Formula; Space group; Case; Theory; Largest local magnetic moment (spin contribution) [Bohr magnetons]
KEuHfWO6; F-43m; -; HSE06; 6.866
VSnS4 (vanadium tin sulfide); P3m1; under biaxial strain of +1% in the (0001) plane; r²SCAN+rVV10; 1.317
Mn4Al13Si4 (manganese aluminum silicide); F-43m; -; PBE; 0.410
MnAl2Te4 (manganese aluminum telluride); Fmm2; under biaxial strain of -1.6% in the (001) plane; AM05+U; 4.489
Y3FeO6 (yttrium iron oxide); Cmc21; -; PBE+U; 4.170
CrVO3; R3c; -; PBE; 2.392
FeCoP (iron cobalt phosphide); Pnma; -; PBE; 1.790
HfTi3Se8 (hafnium titanium selenide); Cmmm; fixed HfZr3Se8 cell; vdW-DF2; 0.480